bond cleavage in NH3* to yield NH2* and H* on Ru(0001) with an acetylacetonate adlayer of 2.5 ligands nm⁻², 1.59 nm² cell, acac: acetylacetonate | rev-vdW-DF2 (remark: this method missed its lab check on clean surfaces' barriers; the barrier may be too high, as the path starts above the reactants' lowest state) | activation barrier from the adsorbed reactant: 1.89 eV | reverse activation barrier from the separately adsorbed products: 1.66 eV | energy of the transition state relative to the gas-phase reactant: 0.33 eV